gaseous InCl2(OSiMe3), name: dichloro(trimethylsiloxo)indium by binary-encounter-Bethe (BEB) theory on Hartree-Fock orbitals with an ωB97M-V threshold (remark: not checked against measurements) -> electron-impact ionization rate coefficient (Maxwellian electrons, kT = 2 eV) 3.5e-16 m³/s, electron-impact ionization rate coefficient (Maxwellian electrons, kT = 3 eV) 3.4e-15 m³/s, electron-impact ionization rate coefficient (Maxwellian electrons, kT = 5 eV) 2.5e-14 m³/s, electron-impact ionization rate coefficient (Maxwellian electrons, kT = 10 eV) 1.4e-13 m³/s